Formula & Theory & Nearest Se neighbor distance in the transition-state geometry of the most favorable hop [Å] & z$_{TS}$ − z$_{top}$(clean) for the lowest-barrier hop [Å] & q$_{Bader}$(TS), lowest-barrier hop [e] & Absolute Hirshfeld spin moment of the adatom at the saddle point of the easiest hop [Bohr magnetons] \\
\hline
a single Au adatom on monolayer MoSe2 & r²SCAN+rVV10 & 2.46 & 2.33 & -0.13 & 0.62 \\